Simulation summary

## pristine Cu(111), surface Cu atom (bonded to 9 Cu, and to O of the adsorbate; 0.1 Å above the adsorbate-free surface's top heavy atom; one of 2 alike) beside reacted SO2Cl2 (split into O2S (on Cu) and 2 × Cl (on Cu)), surface coverage 1.14 nm⁻²
RPBE ΔSCF on r2SCAN+rVV10 geometries results
remark: its lab check passed, but had no case like this; other products may be lower
Fermi-referenced Cu 2p3/2 XPS binding energy calibrated to a single measured peak: 932.54 eV
binding energy offset of the copper 2p3/2 photoemission peak from the substrate's own peak: -0.27 eV